Simulation summary

HSE06 on r2SCAN geometries predicts that an O atom (bonded to 2 Ga and 1 Zn; 3.04 Å from the defect) at an O vacancy holding one H (charge +1; as H on metal; the missing O was bonded to 1 Ga and 3 Zn; nearest metals Ga at 1.8 Å, Zn at 1.9 Å, Zn at 2.9 Å, Zn at 3.1 Å and Ga at 3.3 Å) in amorphous InGaZnO4 generated with a cooling rate of 3 K/ps (remark: such values missed their lab check; a learned potential made the glass; includes a lasting rearrangement of the glass) has a C_Q(¹⁷O) of 5.19 MHz.